Computed values

Formula, Symmetry, System, Functional, Result
K3BiO, "P21/m, No. 11", (001) facet, r2SCAN+rVV10, ionization potential 2.1 eV
Ge2TeS, "P63mc, No. 186", -, r²SCAN, magnetic moment per atom 0.0 μB/atom
ScVSi, P4/nmm, -, r²SCAN, ΔEf -0.7 eV per atom
Be3Ga2Hf3O12, "Ia-3d, No. 230", "neutral V_{O}, O-rich", r²SCAN, defect formation enthalpy ΔHf 6.1 eV
Cu15TaNb4S20, "P-4, No. 81", -, r²SCAN, magnetic moment per atom 0.0 μB/atom
AgPdTe4, "P-3m1, No. 164", -, rev-vdW-DF2, density ρ 7.88 g cm⁻³; density of states at the Fermi energy 0.687 per eV per atom
MgHg2CdSe4, "I-42m, No. 121", "neutral V_{Se}, Se-rich", r2SCAN+rVV10, defect formation enthalpy ΔHf 2.1 eV
RbKLiAlAs2, Cmce, -, HSE06+D3, calculated energy band gap 2.3 eV
LaRuInH2, "P63/mmc, No. 194", (11-24) facet, r²SCAN, E_vac − EF 3.6 eV
LiZn2InTe4, "P2221, No. 17", Sb_{Te}, "the study of a defect (r2SCAN+rVV10, against HSE06's band edges, with one trapped carrier's self-interaction removed)", "defect formation energy E_f (EF at midgap, most favorable chemical potentials) 0.97 eV"
MgHgSn2As4, I-4, -, HSE, calculated direct band gap 0.46 eV; bandgap calculated with spin–orbit coupling (SOC) 0.34 eV
In3GaO6, "R-3, No. 148", -, r²SCAN, K0 177 GPa
Gd4PdGa12, "Im-3m, No. 229", -, r²SCAN, volume per atom 19 A^3/atom
Ca7Zn16GeSb16, C2/m, (100) surface, r²SCAN, surface formation energy 0.3 J m⁻²
CaSnTe2, "P4/mmm, No. 123", -, r2SCAN+rVV10, magnetic moment per atom 0.0 μB/atom
Mn8CoNiPt6, "Cmcm, No. 63", (021) facet, r²SCAN, surface formation energy 1.8 J m⁻²